First-principles data

r²SCAN+rVV10 predicts that a short-circuited TiN(111)/ZrO2(001)/TiN(111) capacitor with a polar Pca2_1 film and Ti-terminated electrodes (8 cation planes thick, rock-salt TiN strained to fit the film, abrupt single-domain model, polarization counted from cubic fluorite, with 1 O removed for each outermost cation at its top interface, polarized toward the top interface, at the interface that the polarization points toward) (remark: not checked against measurements; the film became distorted at an interface; the film reconstructed here) has an areal density of Zr(film)–Ti(electrode) contacts of 27.5 per nm², a shortest contact distance between film Zr and electrode Ti atoms of 2.89 Å and a mean interfacial bond length between film Zr and electrode Ti of 3.28 Å.
r²SCAN+rVV10 gives a TiC/Hf0.5Zr0.5O2/TiC capacitor (polar Pca2_1 (001) film, (110) electrodes, short-circuited) (8 cation planes thick, ordered alloy, rock-salt TiC strained to fit the film, single domain, polarization counted from cubic fluorite, at the interface that the polarization points away from) (remark: not checked against measurements; an electrode reconstructed; an interface reacted; the film reconstructed here) an areal density of Zr(film)–Ti(electrode) contacts of 11.4 per nm², a shortest contact distance between film Zr and electrode Ti atoms of 2.90 Å, a mean interfacial bond length between film Zr and electrode Ti of 3.32 Å, an areal density of Hf(film)–Ti(electrode) contacts of 12.6 per nm², a shortest contact distance between film Hf and electrode Ti atoms of 2.97 Å and a mean interfacial bond length between film Hf and electrode Ti of 3.40 Å.